Calculated properties

[r²SCAN] monoclinic AgCu3Ca3 in C2/m: energy of formation = -0.13 eV/atom
[r²SCAN] tetragonal Ir6MnRe in P4/mmm: energy of formation = -0.24 eV/atom